Simulation summary

Crystal & Theory & Energy barrier for the surface reaction from the adsorbed initial state [eV] \\
\hline
the reaction Al(C2H5)F* → AlF* + C2H5* on Al/Co-terminated CoAl(110) & RPBE//rev-vdW-DF2 & 0.43 \\